DFT results

- indium(III) selenide (space group P1), spin-paired calculation: r²SCAN+rVV10 density 5.87 g/cm³, cohesive energy 3.35 eV/atom [experiment: In2Se3 (P63/mmc): density 5.67 g/cm³; In2Se3 (phase not stated): cohesive energy 3.05 eV per atom (heats of formation)]
- Ga7CuAs6Te2 (space group P-4m2), (001) facet: r²SCAN surface energy 0.44 J/m2
- Gd2OsAg (space group Fm-3m): r²SCAN formation energy -0.19 eV/atom
- Nd4CuTe3 (space group Cmmm): HSE06 (remark: 4f levels left out) calculated band gap 0.00 eV
- lithium ruthenium oxide (LiRu2O6) (space group P4_2/mnm), (201) facet: r²SCAN surface energy 0.75 J/m2
- zirconium germanide (Zr3Ge2) (space group P4/mbm): r²SCAN+rVV10 shear modulus 88 GPa, Young's modulus 216 GPa
- intermetallic Ca3CuAg (space group Pmc2_1), (111) facet: r²SCAN+rVV10 surface energy 0.81 J/m2
- Sn8Ge15ReO48 (space group P1), (001) surface: r²SCAN (remark: perhaps lowered by a distortion) surface energy 0.98 J/m2
- post-perovskite PtCaO3: r²SCAN+rVV10 density 8.32 g/cm³, energy above competing phases -35 meV/atom, cohesive energy 5.20 eV/atom
- AlScCO (space group R-3m), (01-12) facet: r²SCAN adsorption energy of H2O by r2SCAN -0.82 eV
- scandium oxide (space group R-3c), spin-paired calculation: r²SCAN formation energy -3.82 eV/atom [experiment: Sc2O3 (Ia-3): formation enthalpy -455.4 kcal/mol (298 K)]
- intermetallic Re2Fe3Al4 (space group C2/m), (11-3) facet: r²SCAN surface energy 2.01 J/m2